Computed values

NiF3 (space group R-3) | r²SCAN | maximum atomic magnetic moment μ_max: 1.57 μ_B | magnetization: 0.27 T | FM stabilisation energy against the most favourable competing order: 12 meV per magnetic atom
Fe5Pt4 (space group I4/mmm, tetragonal) | r²SCAN | maximum atomic magnetic moment μ_max: 3.20 μ_B | magnetization: 1.59 T | absolute value of the spin polarization at EF: 55 % | FM stabilisation energy against the most favourable competing order: 96 meV per magnetic atom
Ca7Ce8Re8InH48 (space group F-43m, cubic) | r²SCAN (remark: the magnetic order is undecided) | maximum atomic magnetic moment μ_max: 0.97 μ_B | magnetization: 0.07 T | FM stabilisation energy against the most favourable competing order: -3 meV per magnetic atom
La3Cu28ScO48 (space group R3, rhombohedral) | r²SCAN+U | maximum atomic magnetic moment μ_max: 0.85 μ_B | magnetization: 0.00 T
CuCrAs2S6 (space group P21/c, monoclinic) | r²SCAN+rVV10 (remark: the magnetic order is undecided) | maximum atomic magnetic moment μ_max: 2.75 μ_B | magnetization: 0.17 T | FM stabilisation energy against the most favourable competing order: 0.0 meV per magnetic atom
KCaFe4P4 (space group P4/mmm, tetragonal) | r²SCAN | maximum atomic magnetic moment μ_max: 2.17 μ_B | magnetization: 0.00 T | absolute value of the spin polarization at EF: 0.00 % | FM stabilisation energy against the most favourable competing order: -92 meV per magnetic atom
Fe9Co7 (space group Pm-3m) | r²SCAN | maximum atomic magnetic moment μ_max: 3.04 μ_B | magnetization: 2.47 T | absolute value of the spin polarization at EF: 27 % | FM stabilisation energy against the most favourable competing order: 115 meV per magnetic atom
Sc3BiO (space group Pm-3m, cubic) | r²SCAN+rVV10 (remark: the magnetic order is undecided) | maximum atomic magnetic moment μ_max: 0.31 μ_B | magnetization: 0.27 T | absolute value of the spin polarization at EF: 28 % | FM stabilisation energy against the most favourable competing order: 3 meV per magnetic atom
D019 Fe3Sn | r²SCAN | maximum atomic magnetic moment μ_max: 2.78 μ_B | magnetization: 1.64 T | absolute value of the spin polarization at EF: 31 % | FM stabilisation energy against the most favourable competing order: 49 meV per magnetic atom [experimental value: ordered moment = 2.27 μB (D0_19, for Fe, 77 K), saturation magnetisation = 1.48 T (300 K)]
Zr15VO32 (space group P1, triclinic) | r²SCAN+U (remark: the magnetic order is undecided) | maximum atomic magnetic moment μ_max: 0.77 μ_B | magnetization: 0.02 T | FM stabilisation energy against the most favourable competing order: 0.0 meV per magnetic atom
Ni2V4O9 (space group Cc, monoclinic) | HSE06 | maximum atomic magnetic moment μ_max: 1.67 μ_B | magnetization: 0.16 T | FM stabilisation energy against the most favourable competing order: -20 meV per magnetic atom
FeGa4 (space group Im-3m, cubic) | r²SCAN | maximum atomic magnetic moment μ_max: 1.91 μ_B | magnetization: 0.25 T | absolute value of the spin polarization at EF: 66 % | FM stabilisation energy against the most favourable competing order: 216 meV per magnetic atom